Formula & Case & Theory & Remark & E$_b$ (wall step through the defect, easier direction) [eV] & E$_b$ (wall step through the defect, harder direction) [eV] & Overall DW propagation barrier across the defect site (easier direction) [eV] & Largest overall uphill energy for the domain wall to get past the defect, harder of the two directions [eV] \\
\hline
O-for-N substitution at the (10$\bar{1}$0) 180° domain wall of wurtzite-structure GaN & the zigzag inversion boundary IDB*, charge +1, one defect per 99 Å² of wall, wall moving held flat & PBEsol on r2SCAN+rVV10 geometries & not checked against measurements; the path didn't fully converge; uncorrected for its images' field, which can attract the wall & 2.992 & 3.254 & 3.498 & 3.507 \\
a proton bound to O at the 180° domain wall on (100) in polar orthorhombic (Pca21) HfO2 & with the tetragonal pattern kept and the polar layers in register, charge +1, defect at (0.25, 0.75, 0.25) of the non-polar parent's cell, 3-fold O site, one defect per 51 Å² of wall, wall moving with oxygen staying in its cation tetrahedron & HSE06 on r2SCAN+rVV10 geometries & not checked against measurements; the fixed cell favours places midway through a step; depends on the cell's width; a lower path may be missing; uncorrected for its images' field, which can attract the wall & 0.598 & 0.705 & 0.703 & 0.715 \\